compound; space group; experiment; functional; remark; formation energy from the elements [eV per atom]
orthorhombic C1 Lu3; Immm; -; rev-vdW-DF2; -; -0.25
monoclinic Cd3 Cu2 O6 Zn1; C2; -; HSE; -; -0.85
LiCuSe; F-43m; -; r²SCAN; -; -0.77
Ti3In3Al2; P-62m; -; HSE; -; -0.24
tetragonal C1 N3 Nb1 Ti3; P4/mmm; -; WC; doubtful: it includes the strain energy of another functional's geometry; -1.72
tetragonal GeO₂ (germanium oxide); I4̄; GeO2 (phase not stated): formation enthalpy -538 kJ/mol (298 K); HSE; -; -1.67
monoclinic Ca1 Cd1 O8 Sn3; Cm; -; MACE-MPA-0+D3(BJ) (machine-learned potential); -; -2.04
tetragonal Cs1 K1 Li2 Te2; P4mm; -; r²SCAN; -; -1.26
orthorhombic Fe1 La1 Sr1; Cmcm; -; MACE-MPA-0 (machine-learned potential); -; 0.10
VPtAl2; P4/mmm; -; SCAN; -; -0.81
orthorhombic Cu1 Pt1 Y2; Amm2; -; PET-OMAD-S (machine-learned potential); -; -0.77
MgPb3Sn2Te6; C2/m; -; SCAN+rVV10; doubtful: it includes the strain energy of another functional's geometry; -0.40
monoclinic In2 N4 Sc1 Y1; Pm; -; r²SCAN; -; -0.95
MnPd2Pt; P4/mmm; -; HSE; -; -0.54
hexagonal Al1 Mg1 Rh1; P6̄2m; -; TM; doubtful: it includes the strain energy of another functional's geometry; -0.49
tetragonal Pb₂ScNbO₆ (PSN); P4/mmm; -; r²SCAN; -; -2.48